Simulation summary

HSE06 hybrid DFT gives substitutional manganese on the chromium site in Sc2CrH6 [Fm-3m] (site fraction 1/4) (remark: doubtful: it includes the strain energy of another functional's geometry) a substitution energy of 0.37 eV.

r2SCAN+D3(BJ) predicts that substitutional bismuth on the tellurium site in Cs2TeI4 [I4/mmm] (site fraction 1/4) (remark: doubtful: it includes the strain energy of another functional's geometry) has a substitution energy of -0.45 eV.

MACE-MPA-0 (machine-learned potential) predicts that substitutional zinc on the platinum site in HfPtSi [Pnma] (site fraction 1/8) has a substitution energy of 1.86 eV.

HSE06 hybrid DFT predicts that substitutional copper on the silver site (site 2 of 4) in AgAl [Fmm2] (site fraction 1/12) has a substitution energy of -0.12 eV.

HSE06 hybrid DFT gives substitutional silver on the palladium site in BaPd2Al3 [P6/mmm] (site fraction 1/12) a substitution energy of 1.40 eV.

r2SCAN+D3(BJ) predicts that substitutional tellurium on the selenium site (site 1 of 3) in TaSn3S4Se4 [Pm] (site fraction 1/8) has a substitution energy of 0.53 eV.

HSE06 hybrid DFT predicts that substitutional indium on the thallium site in pyrochlore Tl2Pt2O7 (site fraction 1/8) (remark: doubtful: it includes the strain energy of another functional's geometry) has a substitution energy of -2.43 eV.

PET-OMat-S (machine-learned potential) gives substitutional tungsten on the copper site in Cu3AsS4 [P-43m] (site fraction 1/12) a substitution energy of 0.12 eV.